{"compound": "EuZn7V16O48", "space_group": "C2/m", "system": "(010) surface", "method": "DFT-r2SCAN", "workfunction [eV]": 5.16}
{"compound": "Sr5GaO2", "space_group": "Cmmm", "system": "(021) slab", "method": "DFT-r2SCAN", "workfunction [eV]": 2.58}
{"compound": "Sm3BCN4", "space_group": "Imm2", "system": "(110) slab", "method": "DFT-r2SCAN", "workfunction [eV]": 2.98}
{"compound": "TbVSi", "space_group": "P4/nmm", "system": "(001) slab", "method": "DFT-r2SCAN", "workfunction [eV]": 2.68}